[r2SCAN+rVV10 with HSE06 band edges] hexagonal MoSe2(0001)/cubic BP(111)B interface: barrier height for holes going from MoSe2 to BP = 0.62 eV, barrier height for electrons going from BP to MoSe2 = 0.07 eV
[r2SCAN+rVV10 with dielectric-dependent hybrid r2SCAN band edges] I-42d ZnSnSb2(110) on F-43m GaSb(110) (remark: not checked against measurements): barrier height for holes going from ZnSnSb2 to GaSb = 0.07 eV, barrier height for electrons going from GaSb to ZnSnSb2 = -0.19 eV
[r2SCAN+rVV10 with HSE06 band edges] hexagonal MoTe2(0001)/cubic InP(100) interface: barrier height for holes going from MoTe2 to InP = -0.25 eV, barrier height for electrons going from InP to MoTe2 = -0.42 eV
[r2SCAN+rVV10 with HSE06 band edges] tetragonal CuAlSe2(110)/tetragonal CuInS2(110) interface, fit 2: barrier height for holes going from CuAlSe2 to CuInS2 = -0.01 eV
[r2SCAN+rVV10 with HSE06 band edges] cubic MgTe2(110)/monoclinic As2Te3(001) interface: barrier height for holes going from MgTe2 to As2Te3 = -0.22 eV, barrier height for electrons going from As2Te3 to MgTe2 = 0.85 eV
[r2SCAN+rVV10 with HSE06 band edges] P21/c TaON(100) on P41212 SiO2(001): barrier height for holes going from TaON to SiO2 = 1.77 eV, barrier height for electrons going from SiO2 to TaON = -2.71 eV
[r2SCAN+rVV10 with HSE06 band edges] tetragonal CuAlTe2(110)/cubic InAs(110) interface: barrier height for holes going from CuAlTe2 to InAs = -0.07 eV, barrier height for electrons going from InAs to CuAlTe2 = 1.75 eV
[r2SCAN+rVV10 with HSE06 band edges] tetragonal AlInAs2(112) [zincblende (110)]/tetragonal CdSnP2(110) interface, fit 2 (remark: not checked against measurements): barrier height for holes going from AlInAs2 to CdSnP2 = 0.19 eV, barrier height for electrons going from CdSnP2 to AlInAs2 = 0.39 eV
[r2SCAN+rVV10 with HSE06 band edges] P-3m1 Sm2O2S(01-11) on I-42d AgGaTe2(101) (remark: 4f levels left out): barrier height for holes going from Sm2O2S to AgGaTe2 = -1.33 eV, barrier height for electrons going from AgGaTe2 to Sm2O2S = 1.55 eV
[r2SCAN+rVV10 with HSE06 band edges] I41/amd In2S3(001) on Pnma SrH2(100): barrier height for holes going from In2S3 to SrH2 = -0.14 eV, barrier height for electrons going from SrH2 to In2S3 = -2.42 eV
[r2SCAN+rVV10 with HSE06 band edges] R-3m SrZrN2(10-14) on I41/a CaWO4(112): barrier height for holes going from SrZrN2 to CaWO4 = 3.87 eV, barrier height for electrons going from CaWO4 to SrZrN2 = -0.56 eV
[r2SCAN+rVV10 with HSE06 band edges] tetragonal SrS2(112)/rhombohedral Ba2BiSbO6(11-20) interface: barrier height for holes going from SrS2 to Ba2BiSbO6 = 1.28 eV, barrier height for electrons going from Ba2BiSbO6 to SrS2 = 0.95 eV
[r2SCAN+rVV10 with HSE06 band edges] tetragonal CdSiAs2(110)/tetragonal ScVO4(101) interface: barrier height for holes going from CdSiAs2 to ScVO4 = 3.12 eV, barrier height for electrons going from ScVO4 to CdSiAs2 = 0.43 eV
[r2SCAN+rVV10 with HSE06 band edges] orthorhombic Zn2PN3(100)/rhombohedral MoS2(0001) interface: barrier height for holes going from Zn2PN3 to MoS2 = -0.02 eV, barrier height for electrons going from MoS2 to Zn2PN3 = 2.78 eV
[r2SCAN+rVV10 with HSE06 band edges] monoclinic As2Te3(001)/orthorhombic CaBr2(100) interface: barrier height for holes going from As2Te3 to CaBr2 = 3.33 eV, barrier height for electrons going from CaBr2 to As2Te3 = -1.89 eV
[r2SCAN+rVV10 with HSE06 band edges] tetragonal CuAlTe2(001)/cubic ZnTe(100) interface, fit 2 (remark: not checked against measurements): barrier height for holes going from CuAlTe2 to ZnTe = 0.21 eV, barrier height for electrons going from ZnTe to CuAlTe2 = 0.29 eV
[r2SCAN+rVV10 with HSE06 band edges] rhombohedral KNdS2(10-14)/tetragonal ZnSnAs2(110) interface (remark: 4f levels left out): barrier height for holes going from KNdS2 to ZnSnAs2 = -1.21 eV, barrier height for electrons going from ZnSnAs2 to KNdS2 = 1.22 eV
[r2SCAN+rVV10 with HSE06 band edges] rhombohedral RbSmSe2(10-14)/orthorhombic BaCu2Se2(001) interface (remark: 4f levels left out): barrier height for holes going from RbSmSe2 to BaCu2Se2 = -1.05 eV, barrier height for electrons going from BaCu2Se2 to RbSmSe2 = -0.23 eV
[r2SCAN+rVV10 with HSE06 band edges] I4mm Pb2ZrTiO6(110) [perovskite (100)] on I-42d ZnSnAs2(100): barrier height for holes going from Pb2ZrTiO6 to ZnSnAs2 = -1.91 eV
[r2SCAN+rVV10 with HSE06 band edges] orthorhombic BeSiN2(010)/cubic InSb(110) interface: barrier height for holes going from BeSiN2 to InSb = -2.39 eV, barrier height for electrons going from InSb to BeSiN2 = 4.02 eV
[r2SCAN+rVV10 with HSE06 band edges] monoclinic BaTi2O5(10-1)/tetragonal Ga2AsP(100) [zincblende (110)] interface: barrier height for holes going from BaTi2O5 to Ga2AsP = -2.71 eV, barrier height for electrons going from Ga2AsP to BaTi2O5 = -0.90 eV
[r2SCAN+rVV10 with HSE06 band edges] hexagonal BaAgSb(0001)/InSe(0001) [P6_3/mmc] interface: barrier height for holes going from BaAgSb to InSe = 1.17 eV, barrier height for electrons going from InSe to BaAgSb = 0.41 eV
[r2SCAN+rVV10 with HSE06 band edges] orthorhombic Sc2Se3(001)/cubic BP(110) interface: barrier height for holes going from Sc2Se3 to BP = -0.13 eV, barrier height for electrons going from BP to Sc2Se3 = -0.83 eV
[r2SCAN+rVV10 with HSE06 band edges] rhombohedral NiTiO3(0001)/cubic PbSe(111) interface: barrier height for holes going from NiTiO3 to PbSe = -2.78 eV